Computed values

Formula & Space group & Case & Functional & Remark & Result \\
\hline
alpha-quartz GeO$_{2}$ & - & Si–Al defect pair (Si$_\text{Ge}$–Al$_\text{Ge}$), charge +1, spin 1, about C1 symmetry, nucleus: O with 1 Si at 1.60 Å and 1 Ge at 1.76 Å, 5.33 Å from the atom with the most spin & HSE06 & - & isotropic ¹⁷O hyperfine coupling a -1.48 MHz; axial ¹⁷O hyperfine coupling b (A∥ = a + 2b) -6.62 MHz; quadrupole coupling eQVzz/h of ¹⁷O -6.24 MHz; field-gradient asymmetry η 0.47; net spin on the atom (in its Voronoi cell) 0.073 electrons; net s spin on the atom (in its PAW sphere) 0.001 electrons \\
MoSi$_{2}$ & I4/mmm, no. 139 & bound B–vacancy pair, with the vacancy on the Mo site,, B coordinated by 4 Si and 3 Mo, vacancy formation energy included, B referenced to α-rhombohedral boron and removed Mo to elemental Mo & RPBE on rescaled r2SCAN geometries & not checked against measurements; vacancy energies converge slowly with the cell's size in this crystal & solution energy (without zero-point energy) 5.02 eV \\
a-Al$_{2}$O$_{3}$ (7.2 OH/nm²) & - & C atom (bonded to 3 C and Hf; one of 2 alike) of intact adsorbed Hf(MeCp)2Me(OMe), at a coverage of 0.45/nm² & r2SCAN on r2SCAN+rVV10 geometries & one small patch, and a learned potential made the glass; the surface is metastable, as it has a lower form; a bond of the surface opens & Bader charge of C (ground state) -0.04 e; Bader charge of C (with the core hole, counting its charge) -1.24 e; adsorbate's gain of Bader electrons with the core hole (which overstates the charge transfer) 0.07 \\
near-interface Ge vacancy in Al$_{2}$O$_{3}$/Ge(001) & - & 0.6 Å into the Ge from interface 1, the upper (001) face of Ge against Al2O3, at a site bonded to 2 Ge + 2 O & r2SCAN & one site in one model; includes a wider rearrangement of the stack; the carrier is trapped on other atoms nearby; its rebonding leaves an atom further out short of a bond; not converged with the cell's size; the same calculation in HSE06 missed its lab check & effective correlation energy U (charge -1) 0.32 eV \\